Computed values

* Ti2VC3 in Immm, (100) in-plane biaxial strain of +1%: PET-OMAD-S (machine-learned potential) strain-induced change in total energy 2.858 meV/atom, half-trace of the in-plane stress tensor (compression negative) 4.912 GPa
* HfZrTiSe6, free-standing 2D crystal, under an in-plane biaxial strain of +0.75%: LAK strain-induced change in total energy 1.182 meV/atom, mean in-plane 2D stress (positive = tensile) 0.647 N/m
* Co2Cu3 in R-3m, +1.5% biaxial strain in the (0001) plane: EAM (force field) strain-induced change in total energy 4.447 meV/atom, half-trace of the in-plane stress tensor (compression negative) 3.880 GPa
* Al3Ni2 in R-3m, (11-20) biaxial strain, ε∥ = +3%, ε⊥ = 0: EAM (force field) strain-induced change in total energy 13.66 meV/atom, half-trace of the in-plane stress tensor (compression negative) 4.811 GPa
* thallium manganese fluoride in Pm-3m, uniaxial strain ε = +2.25% along [001]: PET-OMat-S (machine-learned potential) strain-induced change in total energy 1.816 meV/atom, uniaxial normal stress (compression negative) 1.558 GPa
* PrAlSn in I41md, (001) biaxial strain, ε∥ = +3%, ε⊥ = 0: SevenNet-0 (machine-learned potential) strain-induced change in total energy 15.78 meV/atom, half-trace of the in-plane stress tensor (compression negative) 3.018 GPa
* LiAgClBr in P4/mmm, (100) in-plane biaxial strain of -2.4%: PBE+D3 strain-induced change in total energy 4.647 meV/atom, half-trace of the in-plane stress tensor (compression negative) -1.490 GPa
* In7P4As3 in Cm, (001) in-plane biaxial strain of +2.4%: PBEsol strain-induced change in total energy 10.43 meV/atom, half-trace of the in-plane stress tensor (compression negative) 2.763 GPa
* WMoTe4, sheet, -1.6% biaxial strain in its plane: Stillinger-Weber (force field) strain-induced change in total energy 6.384 meV/atom, mean in-plane 2D stress (positive = tensile) -1.790 N/m
* Al2CS in R3m, uniaxial strain ε = +0.5% along [1-100]: PBEsol strain-induced change in total energy 0.225 meV/atom, uniaxial normal stress (compression negative) 0.946 GPa
* double perovskite LiSr2ReO6 in Fm-3m, uniaxial strain ε = +1% along [111]: r2SCAN+SOC strain-induced change in total energy 0.664 meV/atom, uniaxial normal stress (compression negative) 1.761 GPa
* TaVN2 in P-6, uniaxial strain ∥ [1-100]: +1.5%, transverse dimensions constant: PBEsol strain-induced change in total energy 3.303 meV/atom, uniaxial normal stress (compression negative) 7.346 GPa